crystal & symmetry & case & functional & remark & result \\
\hline
near-interface V_N–F complex for h-BN on single-layer WSe$_2$ & - & 1.9 Å into the h-BN from interface 1 & HSE06+D3(BJ) & one site in one model & total spin magnetization in charge state +2 0.00 μ_B; shortest bond length of the F atom, to B, charge state +2 1.502 angstrom; partial charge of the fluorine atom from intrinsic atomic orbitals, charge state +2 -0.16 e \\
elemental silicon & Fd-3m & Pt interstitial at the interstitial-type Frank partial dislocation, Burgers vector 1/3⟨111⟩, line along ⟨110⟩, fault plane (111), core structure: 5/7 ring, with every atom fourfold, one defect per 15.4 Å of line & r²SCAN & - & Pt nearest-neighbour distance at the dislocation core (q = 0) 2.32 angstrom; Loewdin partial charge of the platinum atom at the dislocation core, for overall defect charge 0 0.36 e; distance of the lowest-energy site from the dislocation core centre, charge state 0 2.2 angstrom; percentage excess in Voronoi volume, in the pristine core, at its preferred site in charge state 0 2.5 % \\
wurtzite AlN & P63mc & Hf on Al's site next to a vacancy of N, net spin 0 μB at charge +2 and 1 μB at charge +1 & HISS & the pair isn't bound at some charges; from an extrapolated curve; such barriers missed their lab check, and real ones can be far lower & height of the crossing point above the initial-state minimum in the configuration coordinate diagram, electron capture at q = +2 1.96 eV \\
alpha-Al2O3 & R-3c & Ga on Al's site next to La on Al's site, charge 0, atom: Ga with 6 O at 1.88 to 2.07 Å, part of the defect & r²SCAN & - & ground-state Bader charge of Ga 1.98 e \\
reaction Ru(hfac)2(CO)2* → Ru(hfac)2(CO)* + CO* on Ru(0001) precovered with 5.0 H per nm² & - & 1.59 nm² cell, hfac: hexafluoroacetylacetonate & harmonic transition-state theory on r2SCAN+rVV10//rev-vdW-DF2 & the same calculation in rev-vdW-DF2 missed its lab check on clean surfaces' barriers; the search may have missed a lower arrangement of the layer; any barrier to entering the layer is left out; may be too fast, as any rise to the separated fragments isn't counted & log10(reaction probability per collision from the gas) at 300 °C, site blocking by the layer ignored 0.0 \\
Pt2Si & I4/mmm & free-standing 3.08 nm thick (001) film, 21 atomic layers, both faces Si-terminated & PBEsol on rescaled r2SCAN geometries & this method missed its lab check on elements' work functions & work function Φ 4.83 eV \\
titanium(IV) carbide & Fm-3m & vacancy-assisted Be migration, substituting for C, as a complex with a vacant C site & r²SCAN & - & m_Be, lowest-energy state 0 μ_B; relaxation volume in the lowest-energy state 10.1 Å^3; minimum Be-C distance in the ground state 1.78 angstrom; minimum Be-Ti distance in the ground state 2.12 angstrom \\
elementary step TiF$_4$* + SiH$_3$* → TiF$_3$* + SiH$_3$F* on Si/Ti-terminated Ti$_5$Si$_3$(0001) & - & - & optB88-vdW//rev-vdW-DF2 & the same calculation in rev-vdW-DF2 missed its lab check; the program warned about an electronic state; only an estimate, as no saddle converged & activation barrier with respect to the separately adsorbed reactants 0.90 eV \\
clean Ir(111) & - & ordered monolayer of the amine C6H7N (R-NH2 → RNH2*, R = phenyl), 3.93 molecules/nm², 2 per cell & optB88-vdW on rev-vdW-DF2 geometries & not checked against measurements; noisy by about 0.05 eV & work function of the unfunctionalized surface 5.77 eV \\
transition state for diffusion of C into the Al-terminated θ-CuAl2(001) surface & - & 1.4 C/nm², most stable subsurface site at depth ≤ 2.15 Å ↔ most stable site at depth 2.15–5 Å & rev-vdW-DF2 & - & h_C above the clean-surface top atomic plane -2.66 angstrom; closest carbon–aluminum contact distance 1.99 angstrom; closest carbon–copper contact distance 2.21 angstrom; Bader net atomic charge Q(C) -2.55 e \\
Ga$_2$O$_3$ (amorphous) & - & O atom (bonded to 3 Ga at 1.87 to 1.91 Å) (the higher in coupling of 2 such), melt-quench model no. 5, without defects & HSE06 on r2SCAN geometries & such values missed their lab check; a learned potential made the glass & C_Q (e²qQ/h) of ¹⁷O 5.94 MHz \\
amorphous phase of La$_2$O$_3$ & - & reaction La-O + NH3 → La-NH2 + H-O of one molecule with one La-O bond, for one 2.36 Å bond chosen as representative, with 6 O around the La under attack and 4 La around the leaving O, at 100°, 120° and 133° to the bond & PBE0-D3(BJ) on r2SCAN+rVV10 geometries & the same calculation in r2SCAN+rVV10 missed its lab check on reaction energies; a learned potential made the glass; other bonds change too; the search is unsure in glasses with a metal; the attacked bond doesn't fully break & energy of reaction from the separated gas molecule and glass, negative when energetically favored 0.40 eV \\
(001) facet of monoclinic-phase HfO$_2$, fluorinated to 7.6 bridging F per nm² & - & surface Hf atom (bonded to 4 O and 2 F, and to As of the adsorbate; 1.0 Å below the adsorbate-free surface's top heavy atom) beside intact adsorbed AsH3, at a coverage of 0.95/nm² & r2SCAN ΔSCF on r2SCAN+rVV10 geometries & its lab check passed, but had no case like this; one of several forms of this termination; the surface is metastable, as it has a lower form; its calibration, in a metal, may not carry over; less sure for a transition metal in a compound & Hf 4f7/2 core ionization energy (relative to the vacuum level of the surface with no adsorbate, calibrated using one experimental peak) 22.58 eV \\
WCl5 adsorbed on Ge(100)-(2×1), with one Cl on each dimer atom & - & coverage 0.78 per nm², intact & rev-vdW-DF2//r2SCAN+rVV10 & not checked against measurements & E$_{slab}$+ads − E$_{slab}$ − E$_{ads}$,free -0.37 eV \\
magnesium zinc selenide MgZn$_7$Se$_8$ & F-43m & interstitial Ru atom (Ru$_{\mathrm{i}}$), alloy with an ordered atomic arrangement & r²SCAN & - & shortest Ru–Se bond length, q = +2 2.69 angstrom; shortest Ru–Zn bond length, q = +1 2.62 angstrom; shortest Ru–Zn bond length, q = 0 2.56 angstrom \\
O vacancy with added F near the amorphous HfO$_2$/amorphous Al$_2$O$_3$ interface & - & d$_{int}$ = 5.5 Å (in a-HfO$_2$, from interface #1) & r²SCAN & one site in one model; includes a wider rearrangement of the stack; not checked against measurements & E$_b$(F) referenced to F interstitial 5.2 Å inside a-HfO$_2$, bound > 0, E$_F$ = E$_C$ of a-HfO$_2$ -0.71 eV \\
a-InGaZnO (In:Ga:Zn = 3:2:1) & - & O atom (bonded to 2 In and 1 Ga; 3.78 Å from the defect) at interstitial H (charge -1; as H on metal; nearest metals Ga at 1.7 Å, In at 2.1 Å, In at 2.1 Å, In at 2.9 Å and Ga at 3.2 Å) & r²SCAN & not checked against measurements; a learned potential made the glass; usually not the lowest form at this charge; without the cell's charged background, about 0.2 eV higher per unit of positive charge; with the core hole its sign may differ & O 1s BE shift (initial state only) vs. mean O BE of the defect-free film -0.59 eV; initial-state ΔBE(O 1s) vs. the same atom without the defect 0.05 eV \\
SiH$_3$ on Si-terminated tetragonal WSi$_2$(112) with 16.9 preadsorbed F atoms per nm² & - & slab area 1.24 × 10⁻¹⁴ cm² per cell & rev-vdW-DF2 & the surface itself rearranges; the layer rearranges into a higher form than its reference, and a lower one may exist; the layer has a lower arrangement that the search missed; may include a further rebuilding of the surface & nearest-neighbor distance from adsorbate Si to surface Si 2.36 angstrom; Si–H bond length in the adsorbate 1.49 angstrom \\
reaction [Rh(NH$_3$)(H$_2$O)$_5$]³⁺ ⇌ [Rh(NH$_3$)(OH)(H$_2$O)$_4$]²⁺ + H⁺ in aqueous solution & - & - & PBE0-D3(BJ)/SMD//B3LYP-D4 with 12 explicit outer waters & the same calculation in ωB97M-V/SMD missed its lab check; the method's mean absolute error on like measurements is 2.2 log units & −log K$_a$ at 25 °C 0.1 \\
hydroxyl-covered wurtzite-type ZnO(0001) bearing 5.6 bridge-bonded OH groups per square nanometer & - & surface O atom (bonded to H and Zn, and to Si of the adsorbate; donating an H bond to O; 0.6 Å above the adsorbate-free surface's top heavy atom) beside intact adsorbed SiF4, at a coverage of 0.92/nm² & r2SCAN ΔSCF on r2SCAN+rVV10 geometries & its lab check passed, but had no case like this; the slab has an unscreened polarization field; the slab's own field lowers the top's lines by roughly 0.2 eV against the substrate's; a bond of the surface opens & O 1s core ionization energy (relative to the vacuum level of the surface with no adsorbate, calibrated using one experimental peak) 535.53 eV; O 1s CLS relative to the substrate component 2.25 eV; O 1s BE shift from the substrate line (initial-state part only) 0.67 eV \\
O vacancy close to the o-HfO$_2$(100)/a-SiO$_2$ heterointerface & - & 0.6 Å into the amorphous SiO2 from interface 1, total charge +1, reaction: H in the O vacancy → the vacancy + H on a nearby anion & r2SCAN + transition-state theory with a kT/h prefactor & one path at one site in one model; not checked against measurements & log10 k$_f$ (k$_f$ in s⁻¹, ZPE-corrected) at 125 °C -17.3; log10 k$_f$ (k$_f$ in s⁻¹, ZPE-corrected) at 400 °C -4.8; zero-point-corrected log10 of the reverse reaction rate in s⁻¹ at 125 °C 8.1; zero-point-corrected log10 of the reverse reaction rate in s⁻¹ at 400 °C 10.3 \\
zircon (ZrSiO$_4$) & - & P on the Si site next to La on the Zr site (P$_{\mathrm{Si}}$–La$_{\mathrm{Zr}}$), charge 0, atom: O with 1 P at 1.55 Å and 2 Zr at 2.22 to 2.31 Å, 1.5 Å from the defect & r²SCAN & - & ground-state Bader charge of O -1.49 e; Bader charge difference Δq of O (defective minus pristine crystal) -0.01 e \\
a-InGaZnO (In:Ga:Zn = 1:1:4) & - & In atom (bonded to 6 O at 2.09 to 2.24 Å), melt-quench model no. 5, without defects & r²SCAN & such values missed their lab check, which had only other elements; a learned potential made the glass & ¹¹⁵In quadrupolar coupling constant C_Q -165 MHz; quadrupolar asymmetry parameter η$_Q$ 0.78 \\
BSG oxide with a 4:15 B-to-Si atomic ratio (simulation cell Si$_{30}$B$_8$O$_{72}$) & - & reaction B-O + HCl → B-Cl + H-O of one molecule with one B-O bond, at a representative 1.36 Å B–O bond, attacked B coordinated by 3 O, leaving O by 1 B and 1 Si, B–O–Si angle 149° & PBE0-D3(BJ) on r2SCAN+rVV10 geometries & barely checked against measurements; the glass is a bond-switching model; probably about 0.2 eV too low, to judge by coupled cluster on molecules; the attacked bond doesn't fully break & energy of the transition state with respect to the separated reactants (free molecule and glass) 0.90 eV; activation barrier ΔE‡ referenced to the molecule's most stable precursor state at the bond 1.13 eV \\
Au₁ on 3% biaxially strained (tensile) monolayer WSe$_2$ & - & - & transition-state theory on rev-vdW-DF2 with r2SCAN+rVV10's prefactor & the same calculation in r2SCAN+rVV10 missed its lab check on barriers; only a scale, as the barrier is under 3 kT & k$_{hop}$ per path along the easiest direction (T = 25 °C) 7.2e+10 s⁻¹; k$_{hop}$ per path along the easiest direction (T = 100 °C) 1e+11 s⁻¹; k$_{hop}$ per path along the easiest direction (T = 250 °C) 1.5e+11 s⁻¹; k$_{hop}$ per path along the easiest direction (T = 400 °C) 1.9e+11 s⁻¹ \\
clean W(110) & - & C atom (bonded to 2 H and 2 C) of intact adsorbed Si(nPr)Cl3, at a coverage of 0.88/nm² & r2SCAN ΔSCF on r2SCAN+rVV10 geometries & its lab check passed, but had no case like this; at best metastable, as a reacted form is lower & C 1s BE (vs. E$_F$, one-point calibration to experiment) 285.22 eV \\
hexagonal gallium mononitride & - & missing N atom next to Mn on the Ga site (v$_{\mathrm{N}}$–Mn$_{\mathrm{Ga}}$), charge 0, spin 5/2, about Cs symmetry, nucleus: Ga with 4 N at 1.92 to 1.96 Å, 3.29 Å from the atom with the most spin, mean of 2 alike & DD-PBE0 on HSE06 geometries & - & ⁶⁹Ga quadrupolar coupling constant C$_Q$ -7.72 MHz; net unpaired spin inside the atomic Voronoi polyhedron 0.008 electrons \\
gaseous AlOI & - & name: iodooxoaluminium & G0W0@ωB97X-D3(BJ)//ωB97X-D3(BJ) & - & BE of occupied level 1 (levels counted from the highest, degeneracies grouped) 10.0 eV \\
hafnium zirconate & Pc & Ti on the Hf site next to La on the Hf site (Ti$_{\mathrm{Hf}}$–La$_{\mathrm{Hf}}$), polar orthorhombic phase, Hf and Zr in alternate (001) planes, charge 0, spin 1/2, about C1 symmetry, nucleus: Hf with 7 O at 2.09 to 2.19 Å, 2.13 Å from the atom with the most spin & PBEsol on HSE06 geometries & a lower, rearranged state exists & net unpaired spin inside the atomic Voronoi polyhedron -0.006 electrons \\
reaction Ni(dmap)* → Ni* + dmap* on Ni/Si-terminated NiSi(010) (axes b < a < c) & - & dmap: 1-dimethylamino-2-propoxide & RPBE//rev-vdW-DF2 & this method puts whole depositions too far uphill & ΔE$_r$ (each adsorbed species calculated separately) 0.47 eV \\
monoclinic zirconium(IV) oxide & P2$_1$/c & Y on the Zr site next to Si on the Zr site (Y$_{\mathrm{Zr}}$–Si$_{\mathrm{Zr}}$), charge -1, C1 symmetry, local vibrational mode: the 2nd highest of 3 & HSE06 at r2SCAN's lattice & its lab check passed, but had no case like this & harmonic vibrational frequency 917 cm-1 \\
reaction Si2Cl6* → 2 SiCl3* on Co/Si-terminated CoSi(100) precovered with 13.7 Si per nm² & - & slab area 1.17 × 10⁻¹⁴ cm² per cell & harmonic transition-state theory on rev-vdW-DF2 & this method missed its lab check on clean surfaces' barriers; the barrier may be too low, as DFT didn't follow the whole path; DFT didn't follow the whole path; may be too fast, as any rise to the separated fragments isn't counted & 200 °C forward rate constant, log10(k/s⁻¹) 7.0; 300 °C forward rate constant, log10(k/s⁻¹) 7.9; 400 °C forward rate constant, log10(k/s⁻¹) 8.6; log10 of the probability of reaction per surface impingement from the gas at 300 °C -4.1 \\